First-principles data

Crystal & Symmetry & Case & Method & Remark & Result & measured \\
\hline
GeCSi$_{10}$ & Cm & - & r2SCAN & doubtful: the cell and its end members may not have kept one structure & mixing energy relative to GeSi$_5$ and CSi$_5$ in the C2/m structure -79.81 meV atom⁻¹ & - \\
TaNb$_3$N$_4$ & Imm2 & - & PET-MAD-S 1.6 (machine-learned potential) & - & lowest optical phonon frequency at Γ (imaginary shown as negative) 170.4 1/cm & - \\
β-zirconium nitride chloride & - & 2D sheet, 1 layer thick & LDA & - & conduction band minimum below the vacuum level 4.9 eV & - \\
YScIn$_2$Al$_2$N$_6$ & Pm & - & r2SCAN & - & mixing energy relative to ScInAlN$_3$ and YInAlN$_3$ in the P3m1 structure 10.15 meV atom⁻¹ & - \\
Ba3SnO5 & I4/mcm & - & PBEsol & doubtful & hole conductivity effective mass (directional harmonic mean) 1.159 m_0 & - \\
Zr3Hg & Pm-3n & neutral Zr vacancy, 32-atom cell, Hg-rich & MACE-MPA-0 (machine-learned potential) & - & E$_f$ 1.8 eV & - \\
Sn$_2$GeSiO$_8$ & P2/m & neutral V$_\text{Sn}$, 48-site supercell, all Δμ = 0 relative to the elemental phases & PBEsol & - & E$_f$ 10.9 eV & - \\
Mg4AsBr3Cl2 & #189 & - & PBEsol & - & average high-frequency dielectric constant 3.920; directionally averaged long-wavelength refractive index 1.980 & - \\
MnFeB$_2$ & - & (100) slab, about 7 Å thick, orientation given in the ordered crystal's axes, with vanadium in place of the outermost iron & PBE & - & N(E) within ~0.2 eV of E$_F$ 0.597 states/eV per atom; degree of spin polarisation around E$_F$ 8.04 %; largest on-site spin moment 3.126 μB & - \\
TiTaRu$_2$ & Fm-3m & - & SevenNet-l3i5 (machine-learned potential) & - & formation energy per atom -0.6 eV/atom & - \\
AgCuAl3 & P3m1 & - & PBE+D3(BJ) & - & volume 16 Å^3/atom & - \\
titanium nitride & I4/mmm & neutral V$_\text{N}$, biaxial ε$_∥$ = +0.75% on (001), 54 atoms/cell & r2SCAN & doubtful & N(E) within ~0.4 eV of E$_F$ 0.424 states/eV per atom & - \\
Ru & Fm-3m & (001) surface, 7.5 Å film & r2SCAN & doubtful: it includes the strain energy of another functional's geometry & surface energy γ 3.1 J m⁻² & - \\
TiTaSi$_4$ & C2/m & - & WC & doubtful: it includes the strain energy of another functional's geometry & formation energy per atom -0.5 eV/atom & - \\
alpha-Ga$_4$GeO$_8$ & C2/m & - & HSE06@PBE & - & computed largest gap near E$_F$ 4.082 eV; computed energy separation between the highest filled and lowest empty states 4.082 eV & - \\
SnGe$_4$SeTe$_4$(11-20) & R3m & 4.2 Å thick & r2SCAN & - & average nearest-neighbor distance 2.732 Å; film thickness (nucleus to nucleus) 2.065 Å; minimum interatomic distance 2.606 Å & - \\
MoSi2-type Au$_2$Al(001) & I4/mmm & 17.4 Å thick & PW91 & - & N(E) within ~0.2 eV of E$_F$ 0.261 states/eV per atom & - \\
InN & F-43m & (110) surface, 3.5 Å film & PET-MAD-S 1.6 (machine-learned potential) & - & surface energy γ 1.3 J m⁻² & - \\
Li$_2$Sn$_5$ & P4/mbm & Ga$_\text{Li}$, 1 in every 8 substituted & PBEsol & - & unit-cell edge length a 10.26 Å; length of lattice vector c 3.076 Å; average bond length at the dopant site (12 nearest neighbors) 3.116 Å; relative variation of the volume per atom 0.909 % & - \\
SnGeSSe & - & 2D sheet & revPBE & - & computed band gap 1.1 eV & - \\
barium tetrafluorostannate & P4/nmm & - & PBE+D3(BJ) & doubtful & length of lattice vector c 10.89 Å & a = 4.356, c = 11.289 Å (tetragonal) \\
KSb(010) & P2$_1$/c & 10.6 Å thick & PBE+D3 & - & VBM depth below vacuum 3.1 eV & - \\
rock-salt zirconium nitride(110) & - & 11.4 Å thick & LDA (VWN) & - & N(E) within ~0.2 eV of E$_F$ 0.422 states/eV per atom & - \\
LiI$_3$O$_8$ & P-4 & - & r2SCAN & - & formation energy per atom -0.6 eV/atom & - \\